Simulation summary

Calculations on KCd(CO3)F (P-6c2) with DFT-r2SCAN yield a r2SCAN-calculated ε_inf of 2.54. Calculations on Ac1 Na1 S2 (I4₁/amd) with DFT-r2SCAN yield a r2SCAN-calculated ε_inf of 4.59.